Computed values

RPBE run on SiH4 adsorbed on bare Rh(111), coverage 1.01 per nm², reacted: split into SiH (on Rh) and 3 × H (on Rh), 3 Si-H bonds opened finished: length of the shortest adsorbate-to-surface Si-Rh bond = 2.30 Å